Computed values

With r2SCAN with spin–orbit coupling, we obtain for electron carriers in trigonal Ba₂Zn₂O₂TeSe (P3m1) a (S²σ/τ)_max at T = 300 K of 3.4 ×10¹⁰ W/(m K² s), a (S²σ/τ)_max at T = 600 K of 8.0 ×10¹⁰ W/(m K² s) and a (S²σ/τ)_max at T = 900 K of 12 ×10¹⁰ W/(m K² s). With r2SCAN with spin–orbit coupling, we obtain for electrons in Ba3Co(CN)3 (P63/m) (remark: The undoped crystal's own electrons and holes change the coefficient by 10 μV/K or more up to 10¹⁸ per cm³ at 600 K and up to 10¹⁹ at 900 K, and the second set's often at heavier doping and lower temperature too. Those values hang on the gap, and on giving electrons and holes the same relaxation time. r2SCAN usually makes a gap too narrow. HSE06 gives these bands a gap of 1.18 eV) a (S²σ/τ)_max at T = 300 K of 3.9 ×10¹⁰ W/(m K² s), a (S²σ/τ)_max at T = 600 K of 9.7 ×10¹⁰ W/(m K² s) and a (S²σ/τ)_max at T = 900 K of 17 ×10¹⁰ W/(m K² s).